DFT results

When KInH2O2 (Pm) is calculated with GGA-PBEsol, the lattice constant a is 2.904 Å, the lattice constant b is 5.004 Å, the lattice constant c is 5.180 Å, the density is 4.148 g/cm³, the mean distance to the nearest neighbour is 1.466 Å and the β of the conventional cell is 91.63 °.

When Ba4Se3O (Pm-3m) is calculated with GGA-PBE (remark: without LO-TO splitting), the highest zone-center phonon is 135 cm-1.

We ran PET-OMAD-S+D3(BJ) (machine-learned potential) on ZnSiN2 (R3m) (remark: without LO-TO splitting) and found that its highest zone-center phonon is 1028 cm-1.

We ran AM05 on BaSi (Cmcm) (lattice fixed to that of BaGe) and found that its calculated band gap is 0.00 eV.

When PbHgSeTe (P3m1) (lattice fixed to that of PbCdSeTe) is calculated with HSE06@PBE (remark: doubtful: the step to a band edge, which was taken from another method's bands, may not hold here), the calculated smallest direct gap is 0.498 eV.

We ran PET-OMAD-S (machine-learned potential) on Nb2SiN (P4/mmm) and found that its formation energy is -0.31 eV/atom.

When α-LiMgP is calculated with PBE+D3, the electron effective mass is 0.32 m_e.

We ran GGA-PBE on NiCu8Al3 (I-4m2) (lattice fixed to that of NiCu8Sn3) and found that its density of states within about 0.4 eV of the Fermi level is 0.372 states/eV per atom.

We ran HSE on Sc2InAlN4 (P2/m) ((001) biaxial strain, ε_∥ = -1.5%, ε_⊥ = 0) and found that its calculated smallest direct gap is 2.647 eV.

We ran SCAN on Mg2Co3Pt3C2 (P-4m2) (remark: doubtful: the cells may be in different spin or electronic states, so their differences needn't come from the stated change) and found that its density of states within about 0.2 eV of the Fermi level is 0.312 states/eV per atom.

We ran PBE+D3(BJ) on LiGaNCl (R3m) (lattice fixed to that of LiInNCl) and found that its mean distance to the nearest neighbour is 2.142 Å and its mean distance from the Ga site to its 3 nearest neighbours is 2.025 Å.

We ran PBE+D3(BJ) on SbNbS4 (I-4) and found that its hole mass (harmonic mean over directions) is 0.495 m_e.

When ZrSnSSe3 (P3m1) (-1% (0001) biaxial strain) is calculated with GGA-PBE, the calculated smallest direct gap is 0.811 eV.

When HfNbV2Se8 (P2/m) is calculated with LDA (remark: doubtful: the cells may differ in a second way, such as a distortion that only some of them made, so their differences needn't come from the stated change), the magnetic moment is 0.15 μB/atom.

We ran PET-MAD-S 1.6 (machine-learned potential) on Ca2ZnBi2 (Ibam) (remark: without LO-TO splitting) and found that its highest zone-center phonon is 194 cm-1.

When HfN (P6_3/mmc) is calculated with SevenNet-0 (machine-learned potential), the shear modulus (Hill average) is 119.8 GPa, the Young's modulus (Hill average) is 309.6 GPa, the energy relative to the rocksalt structure is 288.1 meV/atom, the Poisson's ratio (Hill average) is 0.292, the longitudinal speed of sound in a polycrystal is 5.539 km/s and the transverse speed of sound in a polycrystal is 3.002 km/s. Measurements on HfN (Fm-3m) find a Young's modulus of 420 GPa (ceramic, 298 K, stoichiometric, porosity unknown). Measurements on HfN (cubic, Fm-3m) find a shear modulus of 202 GPa and a Poisson's ratio of 0.25.

We ran PET-OMat-S+D3(BJ) (machine-learned potential) on KLuS2 (R-3m) (+3% (10-10) biaxial strain) and found that its energy relative to the unstrained cell is 13.00 meV/atom and its mean in-plane stress, positive in tension is 2.753 GPa.

When AgAlSeS (I2_12_12_1) is calculated with GGA-PBE, the calculated smallest direct gap is 1.475 eV.

We ran GGA-PBEsol on quartz (SiO2) (P3_121) (+1.5% (0001) biaxial strain) and found that its energy relative to the unstrained cell is 0.798 meV/atom and its mean in-plane stress, positive in tension is 1.046 GPa.

When TiTa3Co8 (P-4m2) ((001) biaxial strain, ε_∥ = -3%, ε_⊥ = 0) is calculated with GGA-PBEsol, the density of states within about 0.4 eV of the Fermi level is 1.308 states/eV per atom, the largest spin moment on one atom is 0.000 μB, the energy relative to the unstrained cell is 44.63 meV/atom and the mean in-plane stress, positive in tension is -20.75 GPa.

When TiNbSi2 (R-3m) is calculated with SevenNet-l3i5 (machine-learned potential) (remark: doubtful: it relaxed to a cell whose proportions differ from the given one's by over 8%), the formation energy is -0.39 eV/atom.

When IrWO5 (Amm2) (+1.6% (001) biaxial strain) is calculated with r²SCAN, the volume is 13.5 Å³/atom.

When AlBN2 (P-4m2) is calculated with GGA-PBE (remark: without LO-TO splitting), the highest zone-center phonon is 927 cm-1.

When MnFe2 (Cmme) is calculated with MEAM (force field) (remark: without LO-TO splitting), the highest zone-center phonon is 270 cm-1.